GGA-PBEsol predicts that SnGeO4 [P-42_1m] (shear strain of +4.5% between the [001] and [110] directions) has a mean nearest-neighbour distance of 1.923 Å, a shortest O–X distance (X in the first shell) of 1.874 Å and a longest O–X distance (X = first-shell neighbor) of 2.088 Å. DFT-LDA predicts that InGaSb2 [P3m1] has an E_form of -0.1 eV per atom. GGA-PBE predicts that PbCdTe2 [R3m] has a crystal density of 5.671 g/cm^3, a mean nearest-neighbour distance of 2.942 Å, a lattice parameter a of 4.709 Å, a unit-cell parameter c of 26.29 Å and an average Te-site bond length (first coordination sphere) of 2.977 Å. HSEsol predicts that BaPbTi2O6 [Pmm2] has a computed VBM–CBM gap of 3.5 eV. PBE+D4 predicts that Li4NaF5 [I4/mmm] (+1.12% shear strain between [001] and [100]) (remark: doubtful) has a harmonic average of the effective mass of holes over crystal directions of 2.342 m0. rSCAN gives HFeO2 [Pmn2_1] (shear strain of +2.25% between the [100] and [001] directions) a DOS within ~0.2 eV of E_F of 0.145 states/eV per atom, a spin polarization near the Fermi level of -100 % and a largest local magnetic moment (spin contribution) of 0.970 μ_B. In experiments on unstrained HFeO2 (α (goethite), Pnma), the ordered moment is 4 μB (for Fe). GFN1-xTB (tight binding) predicts that AlB5N6 [P-62m] (remark: doubtful) has a m_e* of 1.22 m0. r²SCAN+rVV10 predicts that PbWSe4 [I4_1/a] has a harmonic average of the effective mass of holes over crystal directions of 0.734 m0, a G_H of 7.91 GPa, a Young's modulus (Voigt–Reuss–Hill average) of 22.09 GPa, an elastic stiffness coefficient c11 of 61.07 GPa and an elastic stiffness coefficient c12 of 35.97 GPa. GGA-PBE gives Fe2CoAu [P4/mmm] (-1.5% isotropic strain within the (110) plane) a lattice parameter a of 3.076 Å, a crystal density of 11.66 g/cm^3, a shortest Au–X distance (X in the first shell) of 2.666 Å, a longest Au–X distance (X = first-shell neighbor) of 3.076 Å and a relative change in the (110) interplanar spacing of 1.100 %. GGA-PBEsol predicts that Mg4TeSSe2 [Pm] has a harmonic average of the effective mass of holes over crystal directions of 0.505 m0. GW (G0W0 from PBEsol) predicts that CuPt-ordered InGaP2 [R3m] has a computed VBM–CBM gap of 1.2 eV. In the lab, it shows a band gap of 1.8 eV (spontaneously ordered sample, approximate value). PW91 predicts that Al2W3 [C2/m] has a DOS within ~0.2 eV of E_F of 0.395 states/eV per atom.